Computed values

According to MACE-MPA-0 (machine-learned potential), HfTiSi2 (space group Pmc2_1) (-1% uniaxial strain along [010]) has an E(ε) − E(0) of 1.398 meV per atom and a uniaxial stress σ (positive in tension) of -2.804 GPa.
At the PBE level, LiBr (space group P6_3/mmc) (-1% biaxial strain in the (10-10) plane) shows an E(ε) − E(0) of 0.789 meV per atom and an avg. in-plane stress (+ = tension) of -0.563 GPa.
According to CHGNet 0.3.0 (machine-learned potential), orthorhombic ZnSiN2 (space group Pna2_1) (-3% uniaxial strain along [010]) has an E(ε) − E(0) of 6.348 meV per atom and a uniaxial stress σ (positive in tension) of -6.058 GPa.
According to PBE, a sheet of SnO (+0.5% biaxial strain in its plane) has an E(ε) − E(0) of 0.171 meV per atom and a mean in-plane stress (σxx + σyy)/2 (negative in compression) of 0.148 N/m.
According to SevenNet-0+D3(BJ) (machine-learned potential), TiSi3O8 (space group C2/m) (+1.5% biaxial strain in the (010) plane) has an E(ε) − E(0) of 5.412 meV per atom and an avg. in-plane stress (+ = tension) of 6.535 GPa.
According to PET-OMat-S (machine-learned potential), TiVO4 (space group I-4m2) (+2.25% shear strain between [110] and [001]) has an E(ε) − E(0) of 0.811 meV per atom and a shear stress σs of 0.972 GPa.
According to MACE-MPA-0 (machine-learned potential), HfTaC2 (space group Cm) (-3% biaxial strain in the (001) plane) has an E(ε) − E(0) of 51.25 meV per atom and an avg. in-plane stress (+ = tension) of -24.32 GPa.
According to PET-OMat-S (machine-learned potential), LaAlGe (space group I4_1md) (+1.5% uniaxial strain along [110], other dimensions held) has an E(ε) − E(0) of 2.185 meV per atom and a uniaxial stress σ (positive in tension) of 1.901 GPa.
According to Stillinger-Weber (force field), 2H-ZnSe (+3% biaxial strain in the (0001) plane) has an E(ε) − E(0) of 15.23 meV per atom and an avg. in-plane stress (+ = tension) of 3.673 GPa.
At the GFN1-xTB (tight binding) level, Al3P2As (space group P3m1) (-3.6% uniaxial strain along [0001], other dimensions held) shows an E(ε) − E(0) of 12.00 meV per atom and a uniaxial stress σ (positive in tension) of -5.097 GPa.
According to PET-OMAD-S (machine-learned potential), alpha-Ti (space group P6_3/mmc) (+0.75% uniaxial strain along [0001]) has an E(ε) − E(0) of 0.420 meV per atom and a uniaxial stress σ (positive in tension) of 1.079 GPa.
According to PET-OMAD-S (machine-learned potential), Pt3Cd3Sn2 (space group Pm) (+3% uniaxial strain along [001], other dimensions held) has an E(ε) − E(0) of 4.708 meV per atom and a uniaxial stress σ (positive in tension) of 2.557 GPa.
According to PBE, In3GaO6 (space group R3) (+1.2% biaxial strain in the (0001) plane) has an E(ε) − E(0) of 3.553 meV per atom and an avg. in-plane stress (+ = tension) of 3.781 GPa.
According to PET-MAD-S 1.6+D3(BJ) (machine-learned potential), a sheet of HfSTe (+0.75% biaxial strain in its plane) has an E(ε) − E(0) of 1.111 meV per atom and a mean in-plane stress (σxx + σyy)/2 (negative in compression) of 0.605 N/m.
At the PET-OMAD-S (machine-learned potential) level, FeNiB2 (space group Pmn2_1) (+2% biaxial strain in the (001) plane) shows an E(ε) − E(0) of 8.710 meV per atom and an avg. in-plane stress (+ = tension) of 8.801 GPa.
At the PBEsol level, Ca3Hf3Cd2C2 (space group P-4m2) (+3% biaxial strain in the (001) plane) shows an E(ε) − E(0) of 17.90 meV per atom and an avg. in-plane stress (+ = tension) of 4.428 GPa.
According to MACE-MPA-0+D3(BJ) (machine-learned potential), MgTaNbO6 (space group P4_2nm) (+2.25% biaxial strain in the (001) plane, other dimensions held) has an E(ε) − E(0) of 13.10 meV per atom and an avg. in-plane stress (+ = tension) of 7.599 GPa.
At the MACE-MPA-0 (machine-learned potential) level, GaAlO3 (space group Pmn2_1) (-1% biaxial strain in the (001) plane) shows an E(ε) − E(0) of 1.351 meV per atom and an avg. in-plane stress (+ = tension) of -1.494 GPa.
According to PET-MAD-S 1.6 (machine-learned potential), W2NbMoGe2Si6 (space group Pm) (+2% biaxial strain in the (001) plane) has an E(ε) − E(0) of 12.84 meV per atom and an avg. in-plane stress (+ = tension) of 7.202 GPa.
According to PBE, BaSb2 (space group P21/m) (+1.5% uniaxial strain along [010]) has an E(ε) − E(0) of 1.323 meV per atom and a uniaxial stress σ (positive in tension) of 0.739 GPa.
At the MACE-MPA-0 (machine-learned potential) level, PdSe (space group P42/m) (+2% uniaxial strain along [100], other dimensions held) shows an E(ε) − E(0) of 2.929 meV per atom and a uniaxial stress σ (positive in tension) of 2.220 GPa.
At the PET-OMat-S (machine-learned potential) level, LaIr3GeSi (space group P6/mmm) (-4.5% biaxial strain in the (0001) plane) shows an E(ε) − E(0) of 82.64 meV per atom and an avg. in-plane stress (+ = tension) of -18.37 GPa.
According to r²SCAN, WCrGe2Si2 (space group Amm2) (-1% biaxial strain in the (100) plane) has an E(ε) − E(0) of 4.288 meV per atom and an avg. in-plane stress (+ = tension) of -5.214 GPa.
At the PBEsol level, Ba3Al2TiO8 (space group Cm) (-1% biaxial strain in the (001) plane) shows an E(ε) − E(0) of 1.528 meV per atom and an avg. in-plane stress (+ = tension) of -1.568 GPa.